DFT results

According to r2SCAN+rVV10 with HSE06 band edges, an iodine-for-antimony substitution (I<sub>Sb</sub>) in ordered Ga<sub>0.5</sub>Al<sub>0.5</sub>Sb (P-4m2) (atomically ordered alloy, growth limit most favourable to defect formation, iodine and antimony chemical potentials of -1.06 and -0.41 eV, respectively, measured from the elements) (remark: not checked against measurements) has a formation energy (charge +2, Fermi level at VBM) of 0.78 eV, a formation energy (charge 0, Fermi level at VBM) of 2.54 eV, a formation energy (charge -1, Fermi level at VBM) of 3.95 eV, a formation energy (charge -2, Fermi level at VBM) of 5.46 eV and a ΔH<sub>f</sub> (E<sub>F</sub> = E<sub>VBM</sub> + E<sub>g</sub>/2) of 1.88 eV.